{"formula": "TiOsFeAl", "sg": "F-43m", "case": "+3.6% biaxial strain in the (001) plane", "xc": "HSE12s", "calculated electronic band gap [eV]": 0.00}